{"formula": "β-Si3N4(0001) with 6.0 NH2 and 6.0 NH per nm²", "case": "etch step (*N)2(*NH)Si(OH) + H2O(g) + NH3(g) → (*N)(*NH)Si(OH)2 + *NH + NH3(g) (H2O breaking the Si-N back bond (to *N), with NH3 as the proton's relay), 1.50 nm² cell", "xc": "RPBE//r2SCAN+rVV10", "remark": "not checked against measurements; a better way to the gas may need less", "desorption energy of the gaseous product [eV]": 0.06}
{"formula": "α-cristobalite SiO2(101) with 4.9 NH2 per nm²", "case": "etch step (*O)2SiF2 + HF(g) + H2O(g) → (*O)SiF3 + *OH + H2O(g) (HF breaking the Si-O back bond, with H2O as the proton's relay; once the site has reacted with 1 HF), 1.63 nm² cell", "xc": "rev-vdW-DF2//r2SCAN+rVV10", "remark": "not checked against measurements; a better way to the gas may need less; the surface is metastable, as it has a lower form", "desorption energy of the gaseous product [eV]": 0.60}